Calculated properties

P6/mmm TiB2 (10-11) grown on I-42d CdSnP2 (110) | r²SCAN+rVV10 (remark: this method failed a lab check: work of separation) | ideal work of separation (W_sep): 1.97 J/m^2
Sn0.125Ge0.875/GaAs heterostructure on AlAs0.8125Sb0.1875(110) | HSE06 + SOC (remark: this method failed a lab check: barrier for electrons) | conduction band offset ΔE_c (positive if lower in Sn0.125Ge0.875): 0.034 eV
Pa-3 PdSb2 (111) grown on Fd-3m LaNi2 (111) | r²SCAN+rVV10 | ideal work of separation (W_sep): 3.26 J/m^2 | shortest film–substrate distance: 2.52 angstrom | Φ(PdSb2) − Φ(LaNi2): 2.05 eV
Pd2Ge contact to SiGe (100) | r²SCAN with HSE06 band edges | Schottky barrier height for electrons: 0.75 eV | Schottky barrier height for holes: 0.29 eV